{"formula": "Si3Ge (space group P-4m2) in which Mn replaces 6.25% of the Ge atoms (7.5×10²⁰ cm⁻³)", "case": "ordered alloy, periodic array of neutral dopants, at the undoped r2SCAN lattice, no spin-orbit coupling", "xc": "DFT-r2SCAN", "remark": "not checked against measurements; one dopant per cell can't show mixed charge states", "host-band free-carrier density normalised to the dopant density": 0.00}
{"formula": "AlAs (F-43m) with C on 6.25% of the Al sites (1.4×10²¹ cm⁻³)", "case": "periodic array of neutral dopants, at the undoped r2SCAN lattice, no spin-orbit coupling", "xc": "HSE06 on r²SCAN geometries", "remark": "not checked against measurements; one dopant per cell can't show mixed charge states", "host-band free-carrier density normalised to the dopant density": 0.00}
{"formula": "molybdenum-doped rutile GeO2 (P42/mnm), 4.17% Ge-site substitution, 1.5×10²¹ cm⁻³", "case": "periodic array of neutral dopants, at the undoped r2SCAN lattice, no spin-orbit coupling", "xc": "LAK on r²SCAN geometries", "remark": "not checked against measurements; one dopant per cell can't show mixed charge states", "host-band free-carrier density normalised to the dopant density": 0.00}
{"formula": "4H-SiC (space group P6₃mc) in which Mn replaces 6.25% of the Si atoms (3.0×10²¹ cm⁻³)", "case": "periodic array of neutral dopants, site beside 4 C (quasi-cubic), at the undoped r2SCAN lattice, site symmetry 3m, no spin-orbit coupling", "xc": "DFT-r2SCAN", "remark": "not checked against measurements; another form is close in energy, and other methods may prefer it; one dopant per cell can't show mixed charge states", "host-band free-carrier density normalised to the dopant density": 0.00}
{"formula": "Re-doped ZnO (P63mc, 2.78% of Zn sites substituted, 1.2×10²¹ cm⁻³)", "case": "periodic array of neutral dopants, at the undoped r2SCAN lattice, site symmetry 1, no spin-orbit coupling", "xc": "DFT-r2SCAN", "remark": "not checked against measurements; another form is close in energy, and other methods may prefer it; one dopant per cell can't show mixed charge states", "host-band free-carrier density normalised to the dopant density": 0.00}
{"formula": "C2/m β-Ga2O3 with 8.33% Mn-for-Ga substitution (3.2×10²¹ dopants per cm³)", "case": "periodic array of neutral dopants, site beside 6 O, at the undoped r2SCAN lattice, site symmetry m, no spin-orbit coupling", "xc": "DFT-r2SCAN", "remark": "not checked against measurements; another form is close in energy, and other methods may prefer it; one dopant per cell can't show mixed charge states", "host-band free-carrier density normalised to the dopant density": 0.00}
{"formula": "InP (space group F-43m) doped with 3.1×10²⁰ cm⁻³ Ga occupying 1.56% of the In sublattice", "case": "periodic array of neutral dopants, at the undoped r2SCAN+rVV10 lattice, no spin-orbit coupling", "xc": "LAK on r²SCAN geometries", "remark": "not checked against measurements", "host-band free-carrier density normalised to the dopant density": 0.00}
{"formula": "molybdenum-doped rutile GeO2 (P42/mnm), 6.25% Ge-site substitution, 2.2×10²¹ cm⁻³", "case": "periodic array of neutral dopants, at the undoped r2SCAN lattice, no spin-orbit coupling", "xc": "HSE06 on r²SCAN geometries", "remark": "not checked against measurements; one dopant per cell can't show mixed charge states", "host-band free-carrier density normalised to the dopant density": 0.00}